Computed values

According to HSE06 hybrid DFT, ordered CdS0.5Se0.5 [R3m, rhombohedral] has a calculated band gap of 1.7 eV.
At the WC level, WTiO4 [P21] shows a calculated band gap of 0.0 eV.
According to HSE06 hybrid DFT, Ir4Rh(10-11) [R-3m, rhombohedral] (9.3 Å film) has a calculated band gap of 0.0 eV.
According to HISS, the (100) surface of TaMo [C2/m] (7.9 Å film) has a calculated band gap of 0.0 eV.
At the HSE06 hybrid DFT level, Nb3B4(010) [Immm, orthorhombic] (6.6 Å film) shows a calculated band gap of 0.0 eV. Experimentally, bulk Nb3B4 (Immm) has a band gap of 0 eV (metallic, no gap).
According to SG4, ScZrS(100) [P4/nmm, tetragonal] (7.2 Å film) has a calculated band gap of 0.0 eV.
At the HSE06 hybrid DFT level, RbLiO(010) [Pnma, orthorhombic] (8.7 Å film) shows a calculated band gap of 2.4 eV.
According to HSE06 hybrid DFT, Cu2SnS3(010) [Fdd2, orthorhombic] (5.7 Å film) has a calculated band gap of 0.8 eV.